Calculated properties

crystal	space group	case	theory	remark	result
abstraction reaction AlH(CH3)2 + Br → Al(CH3)2 + HBr in the gas phase	-	-	ωB97X-D3(BJ)	-	partial atomic charge (Hirshfeld) on Al in product 1 0.37 e; Br-H distance (new bond, second product) 1.42 Å; Mayer bond order (MBO) of the newly formed Br–H bond in the second product 0.99; Hirshfeld atomic charge of Br in the second reaction product -0.10 e
a regular As-As bond with added 2 H near the interface of Al2O3 on As-terminated GaAs(001)	-	1.0 Å into the GaAs from interface 1, the upper As-terminated (001) face of GaAs against Al2O3	r²SCAN	one site in one model; not checked against measurements	passivation reaction energy relative to H2 molecules, with the Fermi level at GaAs midgap (negative if exothermic) 0.11 eV
Ni substituting for Si at the (112)[1-10] symmetric tilt grain boundary in C11b WSi2	-	one solute atom per 0.82 nm²	RPBE	not checked against measurements; the solute relaxes over 1 Å off that site	ΔE_seg for the lowest-energy segregation site, bulk WSi2 substitutional reference (negative = attractive) -0.81 eV
amorphous In-Zn-O with In:Zn = 1:1	-	In atom (bonded to 5 O; 3.07 Å from the defect) at interstitial H (charge +1; as a hydroxyl; nearest metals Zn at 2.5 Å, Zn at 2.6 Å, Zn at 2.6 Å, In at 2.6 Å and In at 2.8 Å)	r²SCAN	not checked against measurements; a learned potential made the glass; without the cell's charged background, about 0.2 eV higher per unit of positive charge; with the core hole its sign may differ	initial-state indium 1s core-electron binding energy minus its mean value in the film without defects 0.42 eV; change in the atom's initial-state In 1s binding energy on introducing the defect -0.02 eV
β-Si3N4(0001) with a mixed termination of 6.0 NH2 nm⁻² and 6.0 NH nm⁻²	-	etch step (*N)2Si(OH)2 + HF(g) → (*N)SiF(OH)2 + *NH (HF breaking the Si-N back bond; once the site has reacted with 1 H2O; the site also has a dative bond to *NH2), lateral cell size: 1.50 nm²	HSE06-D3(BJ)//r²SCAN+rVV10	r2SCAN+rVV10 missed its lab check on barriers; a higher saddle may lie on the way; a lower path may exist; includes the relief of any strain from the step before; other bonds change too	Ea,rev 2.34 eV
amorphous Ga-Zn-O with Ga:Zn = 1:5	-	O atom (bonded to 4 Zn at 1.91 to 2.08 Å), quenched sample no. 7, free of defects	HSE06 on r²SCAN geometries	such values missed their lab check; a learned potential made the glass	¹⁷O quadrupolar coupling constant C_Q -1.68 MHz
4H-SiC	-	beryllium substituting for silicon next to beryllium substituting for silicon, ground-state configuration in each charge state	HSE	not checked against measurements	lowest principal elastic dipole moment at charge 0 (positive sign: defect expands the lattice) -6.9 eV; median of the three elastic dipole tensor eigenvalues for the defect with charge 0 (positive when the crystal tends to expand) -1.2 eV; largest eigenvalue of the defect force-dipole tensor at charge 0 (positive when the defect expands the lattice) 5.9 eV
O-vacancy defect in an a-In-Ta-O film composition of In:Ta = 5:1 (atomic)	-	mean across sites, EF at CBM, reservoir ½O2	r²SCAN	a learned potential made the glass; not checked against measurements; single trapped electrons weren't searched, and may be lower in hybrids; some of its traps are shallow in r2SCAN, and may ionise in a larger cell; at some sites another trap is over 1 eV lower	defect formation energy E^f[X^q] for q = 0 3.58 eV
gas-phase reaction Cu(P(CH3)3)Cp → CuCp + P(CH3)3	-	-	a collision-limit estimate on CCSD(T)//PBE0-D3(BJ) with Lindemann falloff	not checked against measurements	upper-limit log10 k (k in s⁻¹) at 300 °C with 100 Pa of N2 as bath gas -3.6
ferroelectric LiTaO3	R3c, rhombohedral	platinum substituting for tantalum	r²SCAN with HSE06 band edges	such peaks were too low in GaN	photoluminescence peak energy for radiative recombination of a conduction-band electron with the defect in charge state 0 2.91 eV
the reaction Al(CH3)3Cl* + WO2Cl* → Al(CH3)2Cl* + WO2(CH3)Cl* on W(110)	-	-	r²SCAN+rVV10//rev-vdW-DF2	this method puts whole depositions too far uphill; a bond is so stretched that an adsorbate may be little more than its pieces	reaction energy with each species adsorbed separately 0.33 eV
α-cristobalite SiO2(101) with 4.9 single silanols per nm²	-	band of the O-H stretch of weakly hydrogen-bonded OH bonded to Si (the higher in wavenumber of 2 such; one mode per cell) at the reacting site before the step Ga-O-H* + HfCl4 → Ga-O-HfCl3* + HCl (earlier: GaMe3 binds at O-H and loses Me as CH4, then H2O replaces the grafted group's Me with OH, releasing CH4 (twice)), 1.6 nm² cell	GGA-PBEsol	another conformer than in r2SCAN+rVV10	⟨d⟩ of the stretching bonds 0.978 Å